First-principles data

Q: What does rev-vdW-DF2 give for the dissociation of adsorbed BH2Cl into adsorbed BH2 and Cl on Mo(321) (remark: this method missed its lab check)?
A: The reaction barrier measured from the adsorbed reactant is 0.05 eV and the transition-state level on the energy profile, with the gas-phase reactant as zero is -2.62 eV.